{"compound": "hexagonal SnGe₅", "space_group": "P6₃mc", "system": "P atom occupying a Ge lattice site (P_Ge) (site 4 of 5), substitution level 1/40", "method": "HSE", "calculated ε(lowest unoccupied) − ε(highest occupied) [eV]": 0.000}
{"compound": "monoclinic ordered Sn₀.₁₂₅Ge₀.₇₅Si₀.₁₂₅", "space_group": "Cm", "system": "neutral Si monovacancy (V_Si), supercell size: 32 atoms", "method": "r²SCAN", "calculated ε(lowest unoccupied) − ε(highest occupied) [eV]": 0.000}
{"compound": "rhombohedral PbPdF₆", "space_group": "R3̄", "system": "O atom occupying a F lattice site (O_F), substitution level 1/24", "method": "HSE", "calculated ε(lowest unoccupied) − ε(highest occupied) [eV]": 2.934, "net μ_spin per cell [μB]": 1, "maximum local spin moment [μB]": 0.850}
{"compound": "alpha-copper(I) gallium oxide", "system": "Re atom occupying a Ga lattice site (Re_Ga), doped with 14.3% rhenium", "method": "HSE", "calculated ε(lowest unoccupied) − ε(highest occupied) [eV]": 0.603, "maximum local spin moment [μB]": 1.815}
{"compound": "RuAgBi2O6", "space_group": "R3", "system": "neutral H interstitial, 30-atom cell", "method": "r²SCAN+rVV10", "calculated ε(lowest unoccupied) − ε(highest occupied) [eV]": 0.000}
{"compound": "rhombohedral HgCd₆SeTe₆", "space_group": "R3m", "system": "Sb atom occupying a Te lattice site (Sb_Te) (site 4 of 6), substitution level 1/18", "method": "HSE", "calculated ε(lowest unoccupied) − ε(highest occupied) [eV]": 0.000}
{"compound": "rhombohedral NiBa₃O₄", "space_group": "R3̄c", "system": "As atom occupying an O lattice site (As_O) (next to 1 Ni), substitution level 1/16", "method": "GGA-PBEsol", "calculated ε(lowest unoccupied) − ε(highest occupied) [eV]": 0.111}
{"compound": "Ga7As3Sb4", "space_group": "Cm", "method": "optPBE-vdW", "calculated ε(lowest unoccupied) − ε(highest occupied) [eV]": 0.000}